First-principles data

According to r²SCAN, Si: the Si(001) surface with 3 N and 2 O added, structure 16db6d has an energy from the start of -0.31 eV.
At the PBEsol level, HfO2: the (−111) surface of monoclinic HfO2 with 1 O and 4 H added, structure f19574 shows an energy from the start of -1.99 eV.